Computed values

PET-OMat-S (machine-learned potential) run on wurtzite aluminum arsenide, +4.5% [0001]/[11-20] shear strain finished: strain energy Es = 5.201 meV per atom, shear stress component = 1.572 GPa
MACE-MPA-0 (machine-learned potential) run on orthorhombic ordered Sn0.5Ge0.25Si0.25 (Pmm2, orthorhombic), +1% [001] uniaxial strain, lateral dimensions fixed finished: strain energy Es = 0.664 meV per atom, axial stress under uniaxial loading (tensile positive) = 0.748 GPa
PBE run on Pb5Sn5S6Te4 (Cm), -2.4% biaxial strain in the (100) plane finished: strain energy Es = 9.787 meV per atom, average in-plane normal stress (+ tensile, − compressive) = -2.273 GPa
PET-OMAD-S (machine-learned potential) run on rhombohedral ScAlIn2O6 (R3, rhombohedral), uniaxially strained by -4.5% along [0001] finished: strain energy Es = 13.00 meV per atom, axial stress under uniaxial loading (tensile positive) = -8.143 GPa
PET-OMat-S (machine-learned potential) run on tetragonal LaMn2Ge2 (I4/mmm, tetragonal), +1.12% [001]/[100] shear strain finished: strain energy Es = 0.548 meV per atom, shear stress component = 0.837 GPa
SevenNet-0 (machine-learned potential) run on In3Ga2Al3N8 (P3m1), +2.4% uniaxial strain along [11-20] finished: strain energy Es = 4.510 meV per atom, axial stress under uniaxial loading (tensile positive) = 4.654 GPa
RPBE run on body-centered tetragonal zinc oxide, uniaxially strained by -1% along [001] finished: strain energy Es = 0.729 meV per atom, axial stress under uniaxial loading (tensile positive) = -1.653 GPa
PET-OMAD-S+D3(BJ) (machine-learned potential) run on orthorhombic Cd5Hg2SeTe6 (Imm2, orthorhombic), ε_biax = +3% in the (001) plane, all other strains zero finished: strain energy Es = 16.29 meV per atom, average in-plane normal stress (+ tensile, − compressive) = 2.535 GPa
MEAM (force field) run on B2 AlPd (Pm-3m), +1.6% uniaxial strain along [110], other dimensions held finished: strain energy Es = 2.360 meV per atom, axial stress under uniaxial loading (tensile positive) = 3.497 GPa
Vashishta (force field) run on 10H-silicon carbide (P3m1, trigonal), uniaxially strained by +2% along [0001] finished: strain energy Es = 4.618 meV per atom, axial stress under uniaxial loading (tensile positive) = 7.111 GPa
MACE-MPA-0 (machine-learned potential) run on tetragonal La3Ti2N3O4 (I-4m2, tetragonal), uniaxially strained by -2% along [110] finished: strain energy Es = 4.027 meV per atom, axial stress under uniaxial loading (tensile positive) = -4.800 GPa
PBEsol run on Sc2PbS4 (Pnma), -1.2% biaxial strain in the (001) plane finished: strain energy Es = 2.511 meV per atom, average in-plane normal stress (+ tensile, − compressive) = -1.556 GPa